According to transition-state theory on ωB97M-V//r2SCAN+rVV10, the reaction O-H* + BuCCH → O-(BuCCH·H)* (BuCCH = 1-hexyne) on amorphous SiO2 with 4.1 OH per nm² (1.45 nm² cell, gas at 10 Pa) (remark: r2SCAN+rVV10 missed its lab check on sticking probabilities; one patch of a glass that a learned potential made; the slab has a lower form) has a log10 of the net rate per site in s⁻¹, ignoring competing reactions (150 °C) of -11.4, a log10 of the net rate per site in s⁻¹, ignoring competing reactions (250 °C) of -9.5, a log10 of the net rate per site in s⁻¹, ignoring competing reactions (350 °C) of -8.2 and a log10 of the net rate per site in s⁻¹, ignoring competing reactions (450 °C) of -7.3.